CdSrCl4 in I41/a
functional: r2SCAN+rVV10
mean Bader charge (Sr): 1.65 e
mean Bader charge (Cd): 1.22 e
mean Bader charge (Cl): -0.72 e

VNi3Te2Se2 in Cmm2
functional: r2SCAN
mean Bader charge (Ni): 0.19 e
mean Bader charge (V): 1.21 e
mean Bader charge (Te): -0.27 e
mean Bader charge (Se): -0.61 e

BiSn2InAu4 in I4/mmm
functional: r2SCAN
mean Bader charge (Au): -0.72 e
mean Bader charge (In): 0.78 e
mean Bader charge (Sn): 0.75 e
mean Bader charge (Bi): 0.62 e

CuAu-ordered CuAlSe2 in P-4m2
functional: r2SCAN+rVV10
mean Bader charge (Cu): 0.20 e
mean Bader charge (Al): 2.22 e
mean Bader charge (Se): -1.21 e

InBa4SbO8 in Cmmm
functional: r2SCAN
mean Bader charge (Ba): 1.55 e
mean Bader charge (In): 1.93 e
mean Bader charge (Sb): 3.00 e
mean Bader charge (O): -1.39 e

SrLaPt4 in F-43m
functional: r2SCAN
mean Bader charge (Sr): 1.35 e
mean Bader charge (La): 1.58 e
mean Bader charge (Pt): -0.73 e

Sn4AgCu in C2/c
functional: r2SCAN
mean Bader charge (Cu): -0.31 e
mean Bader charge (Ag): -0.28 e
mean Bader charge (Sn): 0.15 e

Pu2NaF7 in R-3m
functional: r2SCAN+U
mean Bader charge (Na): 0.92 e
mean Bader charge (Pu): 2.34 e
mean Bader charge (F): -0.80 e

alpha-vanadium(V) oxide
functional: r2SCAN+rVV10
mean Bader charge (V): 2.32 e
mean Bader charge (O): -0.93 e

Sn2PtNiTi2 in Pm
functional: r2SCAN
mean Bader charge (Ti): 1.47 e
mean Bader charge (Ni): -1.14 e
mean Bader charge (Pt): -1.89 e
mean Bader charge (Sn): 0.05 e

AlPd5I2 in I4/mmm
functional: r2SCAN+rVV10
mean Bader charge (Pd): -0.33 e
mean Bader charge (Al): 1.85 e
mean Bader charge (I): -0.11 e

Pa2Ac3N5S2 in I4/mmm
functional: r2SCAN
mean Bader charge (Ac): 2.10 e
mean Bader charge (Pa): 2.51 e
mean Bader charge (N): -1.71 e
mean Bader charge (S): -1.37 e

cesium tetraperoxotungstate in P21/c
functional: r2SCAN
mean Bader charge (Cs): 0.93 e
mean Bader charge (W): 3.04 e
mean Bader charge (O): -0.61 e

magnesium closo-dodecaborate in Cc
functional: r2SCAN+rVV10
mean Bader charge (Mg): 1.77 e
mean Bader charge (B): 0.50 e
mean Bader charge (H): -0.64 e

KSr2Nb3O9 in P-3m1
functional: r2SCAN
mean Bader charge (K): 0.83 e
mean Bader charge (Sr): 1.64 e
mean Bader charge (Nb): 2.62 e
mean Bader charge (O): -1.33 e

SnPd5Sc6 in Cmmm
functional: r2SCAN
mean Bader charge (Sc): 1.58 e
mean Bader charge (Pd): -1.64 e
mean Bader charge (Sn): -1.27 e

Co2NiF6 in P42/mnm
functional: r2SCAN+U
mean Bader charge (Ni): 1.51 e
mean Bader charge (Co): 1.56 e
mean Bader charge (F): -0.77 e

Np2LiCl11 in Ibam
functional: r2SCAN+rVV10
mean Bader charge (Li): 0.93 e
mean Bader charge (Np): 2.37 e
mean Bader charge (Cl): -0.52 e

Ba4Pt3 in I-43d
functional: r2SCAN
mean Bader charge (Ba): 1.18 e
mean Bader charge (Pt): -1.58 e

Mg2Ir3Si in Cmmm
functional: r2SCAN
mean Bader charge (Mg): 1.62 e
mean Bader charge (Ir): -1.51 e
mean Bader charge (Si): 1.28 e

AlAgMgBa in R3m
functional: r2SCAN
mean Bader charge (Ba): 1.19 e
mean Bader charge (Mg): 1.39 e
mean Bader charge (Ag): -1.70 e
mean Bader charge (Al): -0.88 e

Li3AsSe4 in Pmn21
functional: r2SCAN
mean Bader charge (Li): 0.88 e
mean Bader charge (As): 0.72 e
mean Bader charge (Se): -0.84 e

calcite calcium carbonate
functional: r2SCAN
mean Bader charge (Ca): 1.67 e
mean Bader charge (C): 2.37 e
mean Bader charge (O): -1.35 e

AlMg5Ca6 in Immm
functional: r2SCAN
mean Bader charge (Ca): 1.22 e
mean Bader charge (Mg): -1.03 e
mean Bader charge (Al): -2.16 e